DFT results

With r²SCAN, we obtain for ReTc3 (P63/mmc) a total magnetic moment per atom of 0.0 μ_B/atom. Calculations on monoclinic Cu6I5Br (Cm) with r2SCAN+rVV10 yield a B_0 of 48 GPa. With HSE, we obtain for c-ZrO2 a calculated band gap E_g of 5.0 eV. Measurements on it find a band gap of 5.8 eV (cubic fluorite, indirect). With PBEsol+DMFT at 600 K with a fixed double counting, paramagnetic, we obtain for rhombohedral Ti3ZrC2 (R-3m) (double counting: fixed, bands: pbesol, kelvin: 600) a charge gap of the paramagnetic DMFT solution of 0.0 eV, a mass renormalisation factor within DMFT of 1.10, a linear specific-heat coefficient γ (DMFT, per f.u.) of 7.1 mJ/(mol K²), a max. long-lived local moment m_z (DMFT, PM phase) of 0.10 μB and a maximum DMFT instantaneous local moment √⟨m_z²⟩ of 1.56 μB.